[DFT-r2SCAN] fcc Au Σ9 (221)[1-10] symmetrical tilt grain boundary with Pb impurity, most compressed Au substitutional site, solute coverage 1/0.77 nm⁻² (remark: this method missed its lab check): impurity segregation energy with respect to the substitutional position in bulk Au (negative = attractive) = -0.06 eV